{"formula": "quartz (SiO2)", "sg": "#154", "case": "O–As defect pair (O_i–As_Si), defect charge 0, electron spin 1/2, point symmetry ~C1", "xc": "DD-PBE0 on HSE06 geometries", "net spin on all the As atoms [electrons]": -0.02, "net spin on all the O atoms [electrons]": 1.03, "net spin on all the Si atoms [electrons]": 0.00}
{"formula": "zinc-blende GaAs", "sg": "F-43m", "case": "Cl on As's site, charge +1, spin 1/2, about C3v symmetry", "xc": "HSE06", "remark": "this charge is never the stable one", "net spin on all the As atoms [electrons]": 0.29, "net spin on all the Cl atoms [electrons]": 0.08, "net spin on all the Ga atoms [electrons]": 0.63}